First-principles data

Q: What does DFT-r2SCAN give for Ba2MgAu6Al in R-3m?
A: The EFG Vzz (Au) is -18.7 ×10²¹ V/m², the electric field gradient asymmetry η at the gold nucleus is 0.49, the abs(CQ) for Au is 248 MHz and the highest zero-field quadrupole resonance frequency of the Au nuclei is 129 MHz.